Crystal; Space group; Theory; Remark; Formation enthalpy [eV/atom]
Cs4H3Br; Pmmm, #47; vdW-DF3-opt2; -; -0.7
Pt3S; Cmcm, #63; MACE-MPA-0 (machine-learned potential); doubtful: it relaxed to a cell whose proportions differ from the given one's by over 8%; 0.0
Sr2Au; I4/mmm, #139; r2SCAN meta-GGA; -; -0.5
Zr2HfC2N; P-3m1, #164; AM05; doubtful: it includes the strain energy of another functional's geometry; -1.3
Y4TeSe3At4; Cm, #8; rVV10; -; -1.5
Cs2LiScCl6; Fm-3m, #225; SCAN; doubtful: it includes the strain energy of another functional's geometry; -2.4
Ta2VSi2Ge; Cmmm, #65; MACE-MPA-0 (machine-learned potential); -; -0.2
Cu5Sn; C2; AM05; doubtful: it includes the strain energy of another functional's geometry; 0.0
PtAl3; Pm-3m, #221; HSE06 hybrid DFT; doubtful: it includes the strain energy of another functional's geometry; -0.5
Rb2InGaH4; Amm2; DFT-LDA; -; -0.3
Ag2HgGeS2Te2; Fmm2, #42; PET-OMAD-S (machine-learned potential); -; -0.1
InTa3B8; P6/mmm, #191; r²SCAN+SOC; -; -0.4